{"formula": "hexagonal tantalum disilicide", "sg": "P6₂22, No. 180", "case": "Clᵢ, preferred site, Cl with 6 Si and 2 Ta as neighbors, host Si displaced from regular lattice positions", "xc": "DFT-r2SCAN", "Cl LVM energy (lowest of 3 modes, fixed host) [meV]": 27, "Cl LVM energy (middle of 3 modes, fixed host) [meV]": 29, "vibrational quantum hν of Cl in a rigid host (stiffest of three modes) [meV]": 47}